Computed values

According to r2SCAN, the C(Si)–Sc(Si) complex in 4H-SiC (4H structure, charge state -1, at the silicon site coordinated by 4 carbon atoms at 1.88 to 1.89 Å) (remark: such values missed their lab check) has a C 1s binding energy shift relative to defect-free bulk in the initial-state approximation (single atom 3.1 Å from the defect centre) of 0.33 eV, a C 1s binding energy shift relative to defect-free bulk in the initial-state approximation (single atom 3.4 Å from the defect centre) of -0.09 eV, a Si 2p binding energy shift relative to defect-free bulk in the initial-state approximation (single atom 3.5 Å from the defect centre) of -0.52 eV, a C 1s binding energy shift relative to defect-free bulk in the initial-state approximation (single atom 3.5 Å from the defect centre) of -1.37 eV, a Si 2p binding energy shift relative to defect-free bulk in the initial-state approximation (single atom 3.9 Å from the defect centre) of -0.27 eV and a Si 2p ΔBE (initial state, defective minus perfect crystal, 2-atom average at 4.0 Å from the defect center) of -0.27 eV.